Simulation summary

A surface Si atom (bonded to O and 2 C, and to O of the adsorbate; 1.2 Å below the adsorbate-free surface's top heavy atom) beside reacted butanal (turned into C5H11O (with CH3 from the slab, on Si)) on (101)-oriented α-cristobalite SiO2 with surface concentrations of 2.4 × 10¹⁴ OSi(CH3)3/cm² and 2.4 × 10¹⁴ OH/cm² (coverage 0.61 per nm²) was studied in r²SCAN on r²SCAN+rVV10 geometries (remark: one of several forms of this termination; other products may be lower), where its Bader atomic charge q(Si) in the electronic ground state equals 3.01 e and its Bader charge on core-ionised Si, counting the hole's positive charge equals 2.62 e.
Within r²SCAN on r²SCAN+rVV10 geometries, a surface Si atom (bonded to Cl and 2 Si, and to O of the adsorbate; 1.9 Å below the adsorbate-free surface's top heavy atom) beside reacted CF3COOH (inserted into a surface Si-Si bond) on Si(100)-(2×1) with the dangling bond of every dimer atom saturated by one Cl (coverage 0.85 per nm²) (remark: other products may be lower) is found to have a Bader atomic charge q(Si) in the electronic ground state of 1.45 e and a Bader charge on core-ionised Si, counting the hole's positive charge of 0.62 e.